Computed values

Crystal; System; Theory; Remark; Result
*AlH(CH3)2Cl → *Al(CH3)2Cl + *H on the Al/Co-terminated CoAl(110) facet; -; RPBE//rev-vdW-DF2; this method puts whole depositions too far uphill; reaction energy (each species adsorbed separately) -0.35 eV
the reaction acac* + CH3OH* → Hacac* + CH3O* on Ru(0001); Hacac: acetylacetone (enol), acac: acetylacetonate; rev-vdW-DF2; not checked against measurements; reaction energy (each species adsorbed separately) -0.11 eV
dissociation of adsorbed SiCl2F2 into adsorbed SiCl2F and an adsorbed F atom on Si-terminated PtSi(011) (axes b < a < c); -; optB88-vdW//rev-vdW-DF2; not checked against measurements; reaction energy (each species adsorbed separately) -1.15 eV
the reaction MoO2Br2* + Si* → MoO2Br* + SiBr* on Si-terminated Mo3Si(110); -; optB88-vdW//rev-vdW-DF2; this method puts whole depositions too far uphill; reaction energy (each species adsorbed separately) 0.26 eV
*AlClI3 → *AlI3 + *Cl on the Al/Rh-terminated RhAl(110) facet; -; optB88-vdW//rev-vdW-DF2; this method puts whole depositions too far uphill; reaction energy (each species adsorbed separately) -0.34 eV
reaction step from AlH3Br* and MoO2Br* to MoHO2Br* and AlH2Br* on the Mo(110) facet; -; optB88-vdW//rev-vdW-DF2; "this method puts whole depositions too far uphill; a bond is so stretched that an adsorbate may be little more than its pieces"; reaction energy (each species adsorbed separately) 0.02 eV
bond scission of adsorbed CH3N that gives CH3* and N* on nickel (111); -; rev-vdW-DF2; not checked against measurements; reaction energy (each species adsorbed separately) 0.43 eV
the reaction MoI2* + H* → MoI* + HI* on Si-terminated tetragonal MoSi2(112); -; RPBE//rev-vdW-DF2; this method puts whole depositions too far uphill; reaction energy (each species adsorbed separately) 1.78 eV
methylated a-SiO2 (SiOCH model) with 2.8 Si-CH3 and 1.4 OH per nm²; reaction OH* + BuPO3H2 → O2P(OH)Bu* + H2O (BuPO3H2 = butylphosphonic acid), 1.45 nm² surface unit cell; rev-vdW-DF2//r²SCAN+rVV10; "not checked against measurements; one patch of a glass that a learned potential made; the slab may have a lower form"; "reaction energy (from the separated reactants to the adsorbed products) -0.74 eV; reaction energy (from the separated reactants to the separated products) -0.29 eV; reaction energy (from the separated reactants to the separated products, with the surface annealed) -0.40 eV; desorption energy of the gaseous product 0.46 eV"
reaction Ni(tmeda)Cl2* + H* → Ni(tmeda)Cl* + HCl* on Ni-terminated δ-Ni2Si(100) (axes b < a < c); tmeda: tetramethylethylenediamine; optB88-vdW//rev-vdW-DF2; this method puts whole depositions too far uphill; reaction energy (each species adsorbed separately) -0.14 eV
the reaction SiI3OC(CH3)(CHC(CH3)(O))* → SiI2OC(CH3)(CHC(CH3)(O))* + I* on Si-terminated MnP-type RhSi(011) (axes b < a < c); -; RPBE//rev-vdW-DF2; "not checked against measurements; a lower, chelated state may have been missed"; reaction energy (each species adsorbed separately) -1.16 eV
Si-rich hydrogenated amorphous silicon nitride (a-SiN:H, 13 at.% H, Si52N56H16 supercell); reaction Si-H + HF → Si-F + H2 of one molecule with one Si-H bond, mean of representative bonds, n = 3; rev-vdW-DF2 on r²SCAN+rVV10 geometries; "the same calculation in r2SCAN+rVV10 missed its lab check on reaction energies; the glass is a bond-switching model"; reaction energy (from the free gas and the empty glass, with the by-product removed to the gas, negative if favourable) -1.27 eV